## nickel in place of aluminum at an asymmetric 52.2° Σ75 (3 $\bar{4}$ 0)/(2 $\bar{1}$1 10) grain boundary in NiAl with the CsCl structure, lowest arrangement found, 6.5 antisite atoms per nm²
r2SCAN results
remark: not checked against measurements; a lower structure may exist; may depend on the cell's size
segregation energy from a substitutional site in bulk NiAl (negative if bound) (mean per antisite atom): -0.49 eV